Computed values

rev-vdW-DF2 predicts that a bilayer of α-In2Se3-type In2S3 (fourfold side down) midway between AbBcA BaAcB and AbBcA CbBaC stacking (sites lettered from the bottom, anions in capitals) (remark: not checked against measurements; rough, as the gap is nearly or fully closed; a layer's own planes slip at some shifts, so it may keep its form only by symmetry; sensitive to the choice of valence shells) has an energy relative to AbBcA BaAcB stacking of 21.02 meV per unit cell and a d_int (distance between the layers' facing atomic planes) of 3.055 Å.